{"compound": "Zr3CN2", "space_group": "P-3m1", "system": "(10-10) surface, 5.6 Å film", "method": "DFT-PBEsol", "DOS within ~0.2 eV of EF [states/eV per atom]": 0.510}
{"compound": "MgV2O6", "space_group": "C2/m", "system": "(010) surface, 6.9 Å film", "method": "BLYP", "remark": "doubtful: it includes the strain energy of another functional's geometry", "surface energy per unit area [J/m^2]": 0.30}
{"compound": "TaVC", "space_group": "P3m1", "system": "substitutional nitrogen impurity at the carbon site, 1 in 9", "method": "DFT-r2SCAN", "remark": "doubtful: it includes the strain energy of another functional's geometry", "energy of substitution [eV]": -1.27}
{"compound": "CaF2-type CoSi2", "system": "(110) slab, 15.0 Å film", "method": "DFT-PBE", "remark": "doubtful: it includes the strain energy of another functional's geometry", "surface energy per unit area [J/m^2]": 1.69}
{"compound": "BN", "space_group": "Fmm2", "system": "neutral B vacancy, 24-atom cell", "method": "DFT-PBE", "total magnetization of the cell [Bohr magnetons]": 3, "maximum site-projected spin moment [Bohr magnetons]": 0.789}
{"compound": "Hf4ZrSe10", "space_group": "C2/m", "system": "sheet, 1 layer", "method": "r2SCAN+D3(BJ)", "cleavage energy Ecl [J/m^2]": 0.34}
{"compound": "TiPb2S6", "space_group": "P-3m1", "system": "substitutional nitrogen impurity at the sulfur site (site 1 of 3), 4.17% N", "method": "DFT (LDA)", "total magnetization of the cell [Bohr magnetons]": 1, "maximum site-projected spin moment [Bohr magnetons]": 0.639}
{"compound": "MgCdSSe", "space_group": "P3m1", "system": "neutral antisite sulfur on the selenium sublattice, 36-atom cell, from the pure elements", "method": "RPBE", "remark": "doubtful: it includes the strain energy of another functional's geometry", "energy of formation [eV]": -0.27}